Computed values

hydroxylated α-Al2O3(0001) slab carrying 15.3 bridging OH groups per square nanometer of surface, C atom (in C10H24MoN3; bonded to 3 H and C; one of 6 alike) of the adsorbed product of the step O-H* + Mo(NtBu)2(NMe2)2 → O-Mo(NtBu)2(NMe2)* + HNMe2, surface coverage 0.73 nm⁻²
functional: HSE06 ΔSCF on r²SCAN+rVV10 geometries
remark: its lab check passed, but had no case like this; the product may have lower forms
BE(C 1s) relative to E_vac of the surface prior to adsorption (single-line experimental calibration): 289.34 eV

ZrSi2 (Cmcm), vacancies created by randomly removing Zr atoms, concentration 35% on the zirconium sublattice, 11.8 per 100 sites overall
functional: DFT (PBEsol)
remark: many defects may have changed form on relaxing; a cell changed shape, which a film might not allow
DOS at EF: 0.38 states/(eV atom)

wurtzite GaN alloyed with Be and Ti at 12.5% and 12.5% of the cation sites, respectively, cell and ions relaxed to zero stress, single Ga36Be6Ti6N48 SQS cell
functional: DFT (r2SCAN)
remark: not checked against measurements
basal-plane static dielectric constant at fixed strain: 11.02
ε∥(0) for E ∥ c at fixed strain: 13.28

Al2O3 on Al0.25Ga0.75N(0001), Al atom (bonded to 4 O at 1.74 to 1.83 Å; 3.4 Å from the defect's centre; 1.9 Å into the amorphous Al2O3 from the interface at the N face (000-1) of Al0.25Ga0.75N) at an O vacancy (charge +2; 2.9 Å into the amorphous Al2O3 from the interface at the N face (000-1) of Al0.25Ga0.75N) in a stack
functional: PBEsol ΔSCF on HSE06 geometries
remark: atoms' shifts narrowly missed their lab check; one small model of the interface; the glass has partly ordered; includes a wider rearrangement of the stack; atoms move off their sites; the frozen core made Al's shifts 12% off in test molecules
EB(Al 2p, with defect) − EB(Al 2p, same atom without defect): 1.78 eV
Al 2p core-level shift in the initial-state approximation, with respect to the same atom in the absence of the defect: 1.89 eV
final-state relaxation contribution to the Al 2p BE shift vs. the same atom with no defect: -0.11 eV

Ge(001)-(2×1), bare except at the reaction site, reaction BH2* → BH* + H* (decomposition of an adsorbed fragment; the group's H moves to a surface Ge atom that is three or more bonds from its site, and its B atom bonds to a surface Ge atom that is two bonds from its site) at the two atoms of one dimer (Ge-BH2 and Ge-H), periodic surface cell, 2.56 nm²
functional: RPBE//r²SCAN+rVV10
remark: not checked against measurements; a state with two lone dangling bonds may have a lower, spin-polarized form; the surface rearranged as it relaxed
E_rxn: 0.62 eV

activated complex for boron diffusion into the (110) face of NiAl terminated by aluminum and nickel, 1.4 boron atoms nm⁻², on the path linking the energetically preferred shallow (≤ 2.15 Å) and deeper (2.15–4.3 Å) subsurface positions
functional: rev-vdW-DF2
vertical offset of B above the highest atoms of the clean substrate: -2.22 angstrom
distance from the boron atom to its nearest nickel neighbor: 1.82 angstrom
distance from the boron atom to its nearest aluminum neighbor: 2.10 angstrom
net Bader charge of B: -1.48 e

aqueous cleavage of the Si-O bond of Si(OH)-O at a corner of the prism Si6O9, on the edge between its two triangles, whose other corners bear H (a cluster model of SiO2) by water (helped by H3PO4), microsolvated by 3 extra waters, 1 mol/L etchant, associative route
functional: PBE0-D3(BJ)/SMD//B3LYP-D4
remark: this method missed its lab check
free energy of the pre-reaction complex with respect to the isolated reactants at 25 °C: 15.4 kJ/mol
ΔG of TS1 for Si-O bond formation at 25 °C with respect to the separate reactants: 61.0 kJ/mol
Gibbs free energy of the first intermediate (adduct) relative to the separated reactants at 25 °C: 48.0 kJ/mol
ΔG(TS2, 2 H transfers) vs. separated reactants at 25 °C: 63.2 kJ/mol
ΔG(IM2) relative to isolated reactants (adduct, T = 25 °C): 64.9 kJ/mol
relative Gibbs energy of transition state 3 (Si-O cleavage and 3 H transfers, separated reactants = 0, 25 °C): 95.2 kJ/mol

short-circuited TaC(111)/GaN(0001)/TaC(111) capacitor with a wurtzite film and Ta-terminated electrodes, 8 cation planes thick, rock-salt TaC strained to fit the film, single domain, planes counted from the interface that the polarization points away from
functional: r²SCAN+rVV10
remark: not checked against measurements; an interface reacted
polar cation–anion off-centring along the film normal in cation layer 1: 0.62 angstrom
polar cation–anion off-centring along the film normal in cation layer 2: 0.63 angstrom
polar cation–anion off-centring along the film normal in cation layer 3: 0.63 angstrom
polar cation–anion off-centring along the film normal in cation layer 4: 0.63 angstrom
polar cation–anion off-centring along the film normal in cation layer 5: 0.63 angstrom
polar cation–anion off-centring along the film normal in cation layer 6: 0.63 angstrom

initially bare amorphous HfO2, after adsorbing 7.5 HF per nm², 1.20 nm² cell
functional: r²SCAN+rVV10
remark: a rebuilt layer, which a real surface needn't reach; one patch of a glass that a learned potential made
mean net atomic charge (Bader) of added F with 1 Hf neighbours: -0.75 e
mean F-Hf bond length for added fluorine bonded to 1 Hf: 1.967 angstrom

adsorbed CH3CCC(CH3)O on Mo(110)
functional: rev-vdW-DF2
remark: this method missed its lab check
energy of adsorption (negative = exothermic): -4.94 eV
formation energy referenced to gas-phase CH4, H2O and H2: 2.52 eV

SiF(ads) layer on C49-TiSi2(021) (Si-term., a < c < b), cell cross-section 1.36 nm^2
functional: r²SCAN+rVV10//rev-vdW-DF2
remark: not checked against measurements
mean energy of formation per adspecies at a surface density of 0.7 nm⁻², relative to HF(g), SiH4(g) and H2(g): -1.87 eV
mean energy of formation per adspecies at a surface density of 2.2 nm⁻², relative to HF(g), SiH4(g) and H2(g): -1.79 eV
mean energy of formation per adspecies at a surface density of 3.7 nm⁻², relative to HF(g), SiH4(g) and H2(g): -1.62 eV
mean energy of formation per adspecies at a surface density of 11.1 nm⁻², relative to HF(g), SiH4(g) and H2(g): -1.31 eV

a-Si3N4 with 4.3 NH2/nm² and 4.3 NH/nm², surface N atom (bonded to 2 H and Si, and to Hf of the adsorbate; 0.1 Å above the adsorbate-free surface's top heavy atom) beside intact adsorbed HfCl4, surface coverage 0.86 nm⁻²
functional: r²SCAN+rVV10
remark: one small patch, and a learned potential made the glass; the surface is metastable, as it has a lower form
internuclear distance of the nitrogen-hydrogen bond: 1.02 angstrom
internuclear distance of the nitrogen-silicon bond: 1.78 angstrom
N(surface)-Hf(adsorbate) bond distance: 2.36 angstrom